r²SCAN+rVV10 run on isolated (11-20)-oriented La2O3 film with 8 cation layers, taken from the hexagonal P-3m1 structure, HF adsorbed on both surfaces at 2 per 41 Å² each, indexed to lattice parameters 3.9, 3.9 and 6.1 Å (remark: not checked against measurements) finished: layer-averaged cation Bader charge (cation layer 1 from the surface, mean of top and bottom) = 2.19 e, layer-averaged cation Bader charge (cation layer 2 from the surface, mean of top and bottom) = 2.12 e, layer-averaged cation Bader charge (cation layer 3 from the surface, mean of top and bottom) = 2.09 e, layer-averaged cation Bader charge (cation layer 4 from the surface, mean of top and bottom) = 2.08 e